{"formula": "hexagonal Tm (0001) with a cubic La (111) overlayer, fit 3", "xc": "r2SCAN+rVV10", "work per unit area to separate the interface into two free surfaces [J/m^2]": 2.23, "shortest nearest-neighbor distance across the interface [Å]": 3.54, "contact potential difference [eV]": -0.0975}
{"formula": "cubic MgSe2 (100) with a monoclinic Y2SiO5 (10-1) overlayer", "xc": "r2SCAN+rVV10", "work per unit area to separate the interface into two free surfaces [J/m^2]": 1.06, "shortest nearest-neighbor distance across the interface [Å]": 2.02, "interfacial dipole energy [eV]": -1.31}
{"formula": "cubic Si (111) with a 413 MAX phase AlTi4N3 (0001) overlayer", "xc": "r2SCAN+rVV10", "remark": "this method failed a lab check: work of separation", "work per unit area to separate the interface into two free surfaces [J/m^2]": 3.96}
{"formula": "cuprite Cu2O (110) with a monoclinic HfSe3 (10-1) overlayer, fit 2", "xc": "r2SCAN+rVV10", "work per unit area to separate the interface into two free surfaces [J/m^2]": 0.974, "shortest nearest-neighbor distance across the interface [Å]": 2.28, "interfacial dipole energy [eV]": 0.504}
{"formula": "orthorhombic ScAlN2 (010) [wurtzite (10-10)] with a cubic Ca3BiN (110) overlayer, fit 2", "xc": "r2SCAN+rVV10", "work per unit area to separate the interface into two free surfaces [J/m^2]": 1.26, "shortest nearest-neighbor distance across the interface [Å]": 2.47, "interfacial dipole energy [eV]": -0.271}
{"formula": "orthorhombic NiSi (111) with a hexagonal AuSn (0001) overlayer", "xc": "r2SCAN+rVV10", "work per unit area to separate the interface into two free surfaces [J/m^2]": 2.14, "shortest nearest-neighbor distance across the interface [Å]": 2.42, "contact potential difference [eV]": -0.214}
{"formula": "P42/mnm ZnF2(101) on I-4 InPS4(100)", "xc": "r2SCAN+rVV10", "work per unit area to separate the interface into two free surfaces [J/m^2]": 0.590, "shortest nearest-neighbor distance across the interface [Å]": 2.06, "interfacial dipole energy [eV]": -0.167}
{"formula": "orthorhombic Ca3AsN (110) with a zircon-type HfSiO4 (100) overlayer", "xc": "r2SCAN+rVV10", "work per unit area to separate the interface into two free surfaces [J/m^2]": 0.946, "shortest nearest-neighbor distance across the interface [Å]": 2.37, "interfacial dipole energy [eV]": 0.931}
{"formula": "rhombohedral NiS (02-21) with an orthorhombic Mo2C (010) overlayer", "xc": "r2SCAN+rVV10", "work per unit area to separate the interface into two free surfaces [J/m^2]": 3.25, "shortest nearest-neighbor distance across the interface [Å]": 1.90, "contact potential difference [eV]": -0.975}
{"formula": "tetragonal InGaAs2 (112) [zincblende (110)] with a hexagonal MoS2 (0001) overlayer", "xc": "r2SCAN+rVV10", "work per unit area to separate the interface into two free surfaces [J/m^2]": 0.253, "shortest nearest-neighbor distance across the interface [Å]": 3.27, "interfacial dipole energy [eV]": 0.129}
{"formula": "tetragonal SrWO4 (112) with a rhombohedral KNdTe2 (0001) overlayer", "xc": "r2SCAN+rVV10", "work per unit area to separate the interface into two free surfaces [J/m^2]": 0.296, "shortest nearest-neighbor distance across the interface [Å]": 2.50, "interfacial dipole energy [eV]": -0.635}
{"formula": "orthorhombic ScAlO3 (001) with a cubic CuCl (110) overlayer", "xc": "r2SCAN+rVV10", "work per unit area to separate the interface into two free surfaces [J/m^2]": 0.962, "shortest nearest-neighbor distance across the interface [Å]": 1.89, "interfacial dipole energy [eV]": 0.965}